First-principles data

| formula | system | method | remark | result |
|---|---|---|---|---|
| amorphous ternary oxide containing indium and zinc in a mole ratio of 1 to 5 | O atom (of a hydroxyl; neighbours Zn at 2.00 Å (which has 4 O), Zn at 2.07 Å (4 O), In at 2.22 Å (5 O); H at 0.983 Å; 0.98 Å from the defect) at an O vacancy holding two H (charge +2; as one H on metal and a hydroxyl; the missing O was bonded to 1 In and 3 Zn; nearest metals Zn at 1.9 Å, Zn at 2.2 Å, In at 2.3 Å, Zn at 2.8 Å and Zn at 3.1 Å) | HSE06 ΔSCF on r²SCAN geometries | a learned potential made the glass; without the cell's charged background, about 0.2 eV higher per unit of positive charge | ΔEB(O 1s) with respect to the pristine-film O average 2.15 eV |
| a-InGaZnO (In:Ga:Zn = 2:2:1) | O atom (neighbours Zn at 1.98 Å (which has 4 O), In at 2.11 Å (5 O), Zn at 2.12 Å (5 O), In at 2.27 Å (6 O)), pristine, quenched model 4 | HSE06 ΔSCF on r²SCAN geometries | not checked against measurements; a learned potential made the glass | ΔEB(O 1s) with respect to the pristine-film O average -0.75 eV |
| InGaZnO₄ (amorphous) | O atom (neighbours Ga at 1.86 Å (which has 4 O), Ga at 1.87 Å (4 O), Ga at 2.05 Å (5 O), Zn at 2.17 Å (4 O)), pristine, quenched model 7 | HSE06 ΔSCF on r²SCAN geometries | not checked against measurements; a learned potential made the glass | ΔEB(O 1s) with respect to the pristine-film O average 0.76 eV |
| HfO2/SiO2 on Si(110) | O atom (bonded to 3 Si at 1.77 to 1.96 Å; 2.0 Å from the defect's centre; 1.0 Å into the amorphous SiO2 from the Si/SiO2 interface at the channel's upper face) at a Si dangling bond (backed by three Si, a centre of the Pb family) (charge +1; 0.5 Å into the Si from the Si/SiO2 interface at the channel's upper face) in a stack | r²SCAN ΔSCF on HSE06 geometries | atoms' shifts narrowly missed their lab check; one small model of the interface | O 1s chemical shift relative to the same atom in the absence of the defect 1.54 eV |